Calculations on interstitial H (H_i) in CaLaNi4 (F-43m) with r2SCAN meta-GGA yield a binding energy of a single interstitial H atom of 0.37 eV, a ΔV on adding one H atom of 5.6 Å^3 and a H-induced change in net cell magnetic moment (one atom added) of 0.00 μB.

With r2SCAN meta-GGA, we obtain for interstitial H (H_i) in Re3OsAl4Si4 (P4mm) a binding energy of a single interstitial H atom of -1.42 eV, a ΔV on adding one H atom of 4.7 Å^3 and a H-induced change in net cell magnetic moment (one atom added) of 0.00 μB.

Calculations on interstitial H (H_i) in BeSiP2 (Pna21) with r2SCAN meta-GGA yield a binding energy of a single interstitial H atom of -1.90 eV, a ΔV on adding one H atom of 7.4 Å^3 and a H-induced change in net cell magnetic moment (one atom added) of 0.00 μB.

Calculations on interstitial H (H_i) in AlB2-type vanadium diboride (P6/mmm) with r2SCAN meta-GGA yield a binding energy of a single interstitial H atom of -2.16 eV, a ΔV on adding one H atom of 2.5 Å^3 and a H-induced change in net cell magnetic moment (one atom added) of 0.00 μB.

Calculations on interstitial H in PtSn4 (P3121) with r2SCAN meta-GGA yield a binding energy of a single interstitial H atom of -0.79 eV, a ΔV on adding one H atom of 1.6 Å^3 and a H-induced change in net cell magnetic moment (one atom added) of 0.00 μB.

Calculations on interstitial H in NiPd4Pt2 (I4/mmm) with r2SCAN meta-GGA yield a binding energy of a single interstitial H atom of 0.04 eV, a ΔV on adding one H atom of 2.3 Å^3, a H-induced change in net cell magnetic moment (one atom added) of -1.18 μB and a decrease in total magnetic moment on adding one H atom of 1.18 μB.

Calculations on interstitial H (H_i) in Fe13Ir3 (P4/mmm) with r2SCAN meta-GGA yield a binding energy of a single interstitial H atom of -0.23 eV, a ΔV on adding one H atom of 2.4 Å^3, a H-induced change in net cell magnetic moment (one atom added) of -0.03 μB and a decrease in total magnetic moment on adding one H atom of 0.03 μB.

Calculations on interstitial H in Y2PdZn16 (R3m) with r2SCAN meta-GGA (remark: in a cell of 19 atoms) yield a binding energy of a single interstitial H atom of -0.18 eV and a ΔV on adding one H atom of 1.2 Å^3.

Calculations on interstitial H (H_i) in Mo3Ge2Si4 (Immm) with r2SCAN meta-GGA yield a binding energy of a single interstitial H atom of -1.05 eV and a ΔV on adding one H atom of 3.1 Å^3.

Calculations on interstitial H (H_i) in B1 scandium arsenide with r2SCAN meta-GGA yield a binding energy of a single interstitial H atom of -1.05 eV, a ΔV on adding one H atom of 1.5 Å^3 and a H-induced change in net cell magnetic moment (one atom added) of 0.00 μB.

With r2SCAN meta-GGA, we obtain for interstitial H in MgCd3Te4 (R3m) a binding energy of a single interstitial H atom of -1.96 eV, a ΔV on adding one H atom of 17.7 Å^3 and a H-induced change in net cell magnetic moment (one atom added) of 0.99 μB.

Calculations on interstitial H (H_i) in NaAuIn4 (Cmcm) with r2SCAN meta-GGA yield a binding energy of a single interstitial H atom of -0.55 eV, a ΔV on adding one H atom of 7.7 Å^3 and a H-induced change in net cell magnetic moment (one atom added) of 0.00 μB.

With r2SCAN meta-GGA, we obtain for interstitial H in Y6Ni16Ge7 (Fm-3m) a binding energy of a single interstitial H atom of 1.21 eV, a ΔV on adding one H atom of -1.4 Å^3 and a H-induced change in net cell magnetic moment (one atom added) of 0.00 μB.

With r2SCAN meta-GGA, we obtain for interstitial H in FeNi15Ga2Sb2 (R-3m) a binding energy of a single interstitial H atom of 0.34 eV, a ΔV on adding one H atom of 1.7 Å^3, a H-induced change in net cell magnetic moment (one atom added) of -1.04 μB and a decrease in total magnetic moment on adding one H atom of 1.04 μB.

Calculations on interstitial H (H_i) in Fe6Ga (R-3m) with r2SCAN meta-GGA yield a binding energy of a single interstitial H atom of -0.14 eV, a ΔV on adding one H atom of 3.2 Å^3, a H-induced change in net cell magnetic moment (one atom added) of 0.30 μB and a decrease in total magnetic moment on adding one H atom of -0.30 μB.

With r2SCAN meta-GGA, we obtain for interstitial H (H_i) in Mg3Cu3Ga8 (Immm) a binding energy of a single interstitial H atom of -0.63 eV, a ΔV on adding one H atom of 5.7 Å^3 and a H-induced change in net cell magnetic moment (one atom added) of 0.00 μB.